Simulation summary

A neutral As vacancy in SrAs [#71] (32-atom host supercell) was studied in mBEEF (remark: doubtful), where its total spin magnetic moment of the cell equals 0.500 Bohr magnetons and its largest atomic spin magnetic moment equals 0.044 Bohr magnetons.
A (11-20)-oriented surface of AgAuAl2O4 [#187] (7.2 Å slab) was studied in mBEEF, where its calculated smallest direct gap equals 0.690 eV.
Within optB88-vdW, a (100)-oriented surface of Nb3Ru [#71] (9.6 Å slab) is found to have an electron work function of 4.25 eV.
S substituting for N in In4NP2As [Pmm2] (1 in 4) was studied in hybrid DFT (HSE06), where its N(E) within ~0.4 eV of E_F equals 0.098 states/eV per atom.
Within DFT (r2SCAN), a neutral Ge vacancy (site 3 of 7) in Ge7Si3C4 [#8] (42-atom supercell, referenced to the pure elements) is found to have an energy of formation of 2.23 eV.
A Nb-on-Ti substitution (site 2 of 3) in MgTi5Ni6 [#12] (1 out of 10) was studied in DFT (r2SCAN), where its lattice parameter a equals 7.321 Å, its lattice parameter b equals 12.70 Å, its cell length c equals 4.226 Å, its average of the 8 shortest interatomic distances from the doping site equals 2.752 Å and its relative variation of the volume per atom equals -0.825 %.
A (10-10)-oriented surface of Y3PSe2 [#164] (13.8 Å slab) was studied in rMS-RPBEl, where its N(E) within ~0.2 eV of E_F equals 0.385 states/eV per atom.
TaPt4 [I4/m] was studied in EAM (force field), where its Hill-averaged shear modulus G_H equals 26.68 GPa, its E_VRH equals 76.85 GPa, its elastic stiffness c11 equals 253.0 GPa, its elastic stiffness c12 equals 196.0 GPa, its elastic stiffness c13 equals 210.4 GPa and its elastic stiffness c33 equals 212.2 GPa.
A neutral Sb-on-P antisite (site 3 of 3) in GaAlPSb [#6] (24-atom supercell, referenced to the pure elements) was studied in DFT (PBEsol), where its energy of formation equals 1.00 eV.
Within hybrid DFT (HSE06), BaCaPt2Ga2 [P-3m1] is found to have a calculated band-gap energy of 0.00 eV.
Hf substituting for Mo (15-fold site) in Mo5Si3 [C2/c] (1 in 20) was studied in rev-vdW-DF2 (remark: doubtful: it includes the strain energy of another functional's geometry), where its substitution energy E_sub equals -0.93 eV.
TlHBr2 [#140] was studied in DFT (PBEsol), where its average volume per atom equals 26.7 Å³/atom.
Within MEAM (force field), TiV3 [P4/nmm] is found to have a lowest zone-center optical phonon frequency (negative if imaginary) of 93.31 1/cm.
A Zn-on-Sn substitution in Y5Sn3 [#193] (1 out of 12) was studied in DFT-LDA (remark: doubtful: it includes the strain energy of another functional's geometry), where its substitution energy E_sub equals 1.93 eV.
A Nb-on-vanadium substitution (site 2 of 2) in HfV2MoO10 [#31] (1 out of 4) was studied in hybrid DFT (HSE06), where its calculated width of the largest electronic gap close to E_F equals 3.573 eV and its calculated HOMO-LUMO energy gap ΔE_HL equals 3.573 eV.
A Fe-on-Al substitution in TiSi2-type RuAl2 (1 out of 32) was studied in DFT (r2SCAN), where its substitution energy E_sub equals 1.85 eV.